Simulation summary

| crystal | space group | case | method | result |
|---|---|---|---|---|
| tetragonal FrNa₂AsS₄ | I-42m | (100)-plane biaxial strain: +0.75% | HSE06 | computed Eg (direct) 3.343 eV |
| tetragonal BeZnGe₂As₄ | I-42m | - | PET-OMAD-S (machine-learned potential) | bulk modulus B0 67 GPa |
| rhombohedral Hg₂SeTe | R3m | - | mBEEF | density of states within about 0.2 eV of the Fermi energy 0.452 states/eV per atom; ⟨vF⟩ 4.951 10⁵ m/s |
| rhombohedral HgInPS | R3m | - | RPA@r2SCAN | ΔHf -0.3 eV/atom |